Calculated properties

r2SCAN+rVV10 shifted to the HSE06 gap predicts that monoclinic Rb2Ga2As2O (C2/m) has a refractive index at 589 nm (at 14° from a) of 2.45, a refractive index at 589 nm (at 17° from c) of 3.01 and a refractive index at 589 nm (along b) of 3.37. r2SCAN predicts that monoclinic Ce2Tc3Cu (C2/m) has a plasma frequency of 3.39 eV, a rms Fermi velocity of 2.79 ×10⁵ m/s, a resistivity times mean free path of 12.9 ×10⁻¹⁶ Ω m², a lowest plasma frequency of 2.67 eV, a highest plasma frequency of 3.72 eV and a resistivity times mean free path along best axis of 11.2 ×10⁻¹⁶ Ω m². r2SCAN predicts that triclinic C7H10Al3FNO12P3 (P-1) has a r2SCAN gap without the coupling of 3.93 eV. HSE06 predicts that triclinic C15H17Cl2NO2 (P-1) has a calculated band gap of 3.51 eV. r2SCAN gives tetragonal Sc3Ru2Cd (P4/mmm) a mean Bader charge (Sc) of 1.47 e, a mean Bader charge (Ru) of -1.75 e and a mean Bader charge (Cd) of -0.92 e. r2SCAN+rVV10 predicts that tetragonal HgCdGeSe4 (I-4) has a nearest neighbours (Ge–Se) of 2.37 Å, a nearest neighbours (Cd–Se) of 2.67 Å and a nearest neighbours (Hg–Se) of 2.67 Å. r2SCAN gives monoclinic Rh3PdSn4 (Pm) a states at the Fermi level of 0.41 per eV per atom. r2SCAN gives monoclinic K2RhH2F8 (P21/c) a nearest neighbours (H–F) of 0.97 Å, a nearest neighbours (Rh–F) of 1.89 Å and a nearest neighbours (K–F) of 2.67 Å. r2SCAN+U predicts that triclinic CoP3O9 (P-1) has a distance to the next valence band of its spin of 0.00 eV. r2SCAN gives HfZrO4 (P-4m2) a quadrupole coupling size (Zr) of 24.1 MHz and a highest NQR line (Zr) of 7.24 MHz. r2SCAN gives orthorhombic Zr3Mn6P5 (Pmmn) a nearest neighbours (Mn–P) of 2.25 Å and a nearest neighbours (Zr–P) of 2.71 Å. r2SCAN gives orthorhombic Ba2Pd5Ge4 (Cmce) an electrons per atom (filled shells, Ge 4p) of 3.0 and a band centre from the Fermi level (filled shells, Ge 4p) of -3.21 eV.